DFT results

PET-MAD-S 1.6+D3(BJ) (machine-learned potential) run on Rb2CaZnF6 (space group P4/mmm) finished: second-order elastic constant C44 = 26.11 GPa
MACE-MPA-0+D3(BJ) (machine-learned potential) run on Ag3TaSb2O9 (space group P-3m1) finished: second-order elastic constant C44 = 99.98 GPa
rigid-ion Morse (force field) run on Sr3Zr2SnO9 (space group P4/mmm) finished: second-order elastic constant C44 = 76.48 GPa, νH = 0.260, longitudinal sound speed in the polycrystalline material = 7.399 km/s, speed of sound (shear waves, polycrystal) = 4.213 km/s, θD from elastic constants = 577.0 K
EAM (force field) run on FePd2PtNi4 (space group P4mm) finished: second-order elastic constant C44 = 93.72 GPa, νH = 0.352, longitudinal sound speed in the polycrystalline material = 4.609 km/s, speed of sound (shear waves, polycrystal) = 2.200 km/s, θD from elastic constants = 318.8 K